PBEsol ΔSCF on r2SCAN+rVV10 geometries predicts that a C atom (in C9H24N3O3Zr; bonded to H, N, C and O) of the adsorbed product of the step O-Zr(NEtMe)3* + O3 → O-Zr(NEtMe)2(NMeCHMe-OOOH)* (earlier: Zr(NEtMe)4 binds at O-H and loses NEtMe as HNEtMe) on (101) face of alpha-cristobalite SiO₂ carrying 4.9 hydroxyls per square nanometre as single silanols (surface coverage 0.61 nm⁻²) (remark: not checked against measurements; the product may have lower forms) has a core-level C 1s binding-energy shift relative to C bonded to 2 H, N and C in gaseous Zr(NEtMe)4 of 1.12 eV. HSE06 ΔSCF on r2SCAN+rVV10 geometries predicts that a C atom (in C11H10Co2O5; bonded to O and Co; one of 4 alike) of the adsorbed product of the step CCTBA → CO* + C11H10Co2O5* (CCTBA dissociates at its Co-C bond) on HfO₂(1̄11) (monoclinic, clean surface) (surface coverage 0.76 nm⁻²) (remark: not checked against measurements; the product may have lower forms; less sure, as electrons probably drifted into a level that the hole pulls down) has a core-level C 1s binding-energy shift (relative to C bonded to O and Co in gaseous CCTBA, a mean over 6 such atoms) of -0.64 eV. r2SCAN ΔSCF on r2SCAN+rVV10 geometries predicts that a C atom (in C8H21N2Si; bonded to N and 3 C; C-N 1.48 Å, C-C 1.53 Å) of reacted SiH2(NHtBu)2 (split into C8H21N2Si (on Si) and H (on Si)) on Si(100)-p(2×2) (clean, buckled dimers) (surface coverage 0.42 nm⁻²) (remark: not checked against measurements; other products may be lower) has a core-level C 1s binding-energy shift (relative to C bonded to N and 3 C in gaseous SiH2(NHtBu)2) of 0.17 eV, an initial-state part of the C 1s shift (relative to C bonded to N and 3 C in gaseous SiH2(NHtBu)2) of 1.39 eV and a final-state (screening) part of the C 1s shift (relative to C bonded to N and 3 C in gaseous SiH2(NHtBu)2) of -1.22 eV. PBEsol ΔSCF on r2SCAN+rVV10 geometries gives a C atom (in C2H7OSi; bonded to 3 H and Si; one of 2 alike) of reacted SiMe3(OH) (split into C2H7OSi (on Al and O) and CH3 (on Al)) on bare α-Al2O3(0001) (coverage 0.73 per nm²) (remark: not checked against measurements; other products may be lower) a core-level C 1s binding-energy shift (relative to C bonded to 3 H and Si in gaseous SiMe3(OH)) of -0.39 eV. HSE06 ΔSCF on r2SCAN+rVV10 geometries predicts that a C atom (in C6H18HfN3; bonded to 3 H and N; one of 6 alike) of the adsorbed product of the step O-H* + Hf(NMe2)4 → O-Hf(NMe2)3* + HNMe2 on hydroxylated monoclinic ZrO₂(1̄11) surface (4.5 bridging OH/nm²) (surface coverage 0.75 nm⁻²) (remark: not checked against measurements; the product may have lower forms) has a C 1s core-level shift (CLS) vs. C bonded to 3 H and N in gas-phase TDMAH, averaged over 8 such atoms of -0.83 eV. PBEsol ΔSCF on r2SCAN+rVV10 geometries predicts that a C atom (bonded to 3 H and C; C-C 1.53 Å; one of 2 alike) of intact adsorbed AlEt3 on bare W(110) (coverage 0.88 per nm²) (remark: not checked against measurements; at best metastable, as a reacted form is lower) has a core-level C 1s binding-energy shift (relative to C bonded to 3 H and C in gaseous AlEt3, after adding the adsorbate-free surface's work function) of -0.82 eV. r2SCAN ΔSCF on r2SCAN+rVV10 geometries predicts that a C atom (bonded to 3 H and C; one of 2 alike) of intact adsorbed AlMe2(OiPr) on OH/NH-terminated β-Si₃N₄(0001) with 6.0 OH nm⁻² and 6.0 NH nm⁻² (surface coverage 0.67 nm⁻²) (remark: not checked against measurements; the surface is metastable, as it has a lower form) has a shift in carbon 1s binding energy from that of carbon bonded to 3 H and one C in gaseous dimethylaluminium isopropoxide of -0.33 eV, an initial-state part of the C 1s shift (relative to C bonded to 3 H and C in gaseous AlMe2(OiPr)) of 0.63 eV and a final-state (screening) contribution to the C 1s core-level binding-energy shift relative to C bonded to 3 H and C in gaseous AlMe2(OiPr) of -0.96 eV. RPBE ΔSCF on r2SCAN+rVV10 geometries predicts that a C atom (in a molecule with no bond to the surface; bonded to H and 2 C; one of 4 alike) of intact adsorbed benzotriazole on H-covered Ru(0001) (θ = 1 ML, fcc sites) (surface coverage 0.99 nm⁻²) (remark: not checked against measurements; a charge-transfer final state, so the main line may lie higher) has a core-level C 1s binding-energy shift (relative to C bonded to H and 2 C in gaseous benzotriazole, a mean over 4 such atoms, after adding the adsorbate-free surface's work function) of -1.49 eV. PBEsol ΔSCF on HSE06 geometries gives a C atom (bonded to 1 O at 1.44 Å and 3 Si at 1.90 to 1.93 Å; 2.5 Å from the defect's centre; 0.1 Å into the 4H-SiC from the interface) at interstitial H (charge +1; 2.1 Å into the 4H-SiC from the interface) in a stack of 4H-SiC(11̄00) with an overlayer of SiO₂ (remark: atoms' shifts narrowly missed their lab check; one small model of the interface) a shift in the carbon 1s core-electron binding energy from its mean inside the pristine 4H-SiC of 2.52 eV, an initial-state contribution to the C 1s core-level shift relative to the mean line position inside defect-free 4H-SiC of 2.30 eV and a core-hole screening component of the carbon 1s XPS shift from the mean peak position inside the 4H-SiC without the defect of 0.22 eV. PBEsol ΔSCF on r2SCAN+rVV10 geometries gives a C atom (bonded to 3 H and C) of intact adsorbed acetic acid on AlN(0001) slab with three F adatoms per four first-layer Al atoms (surface coverage 1.00 nm⁻²) (remark: not checked against measurements; the slab has an unscreened polarization field; a bond of the surface opens) a C 1s binding energy shift relative to C bonded to 3 H and C in gas-phase AcOH of 0.49 eV. RPBE ΔSCF on r2SCAN+rVV10 geometries gives a C atom (bonded to 2 H, N and C; one of 4 alike) of intact adsorbed Zr(NEtMe)4 on bare Cu(111) (coverage 0.67 per nm²) (remark: not checked against measurements) a core-level C 1s binding-energy shift (relative to C bonded to 2 H, N and C in gaseous Zr(NEtMe)4, after adding the adsorbate-free surface's work function) of -0.49 eV.